| formula | case | method | remark | initial-state Zn 1s binding energy relative to the average for zinc in the defect-free film [eV] | defect-induced initial-state shift in the Zn 1s binding energy of the same atom [eV] |
|---|---|---|---|---|---|
| a-InGaZnO4 (low density, 4.75 g/cc) | Zn atom (bonded to 3 O and 1 H; to 4 O without the defect; 1.68 Å from the defect) at interstitial H (charge -1; as H on metal; nearest metals Zn at 1.6 Å, Zn at 1.7 Å, Ga at 3.7 Å, In at 3.8 Å and Zn at 3.9 Å) | r²SCAN | not checked against measurements; a learned potential made the glass; usually not the lowest form at this charge; includes a lasting rearrangement of the glass; without the cell's charged background, about 0.2 eV higher per unit of positive charge; with the core hole its sign may differ | 0.45 | 0.72 |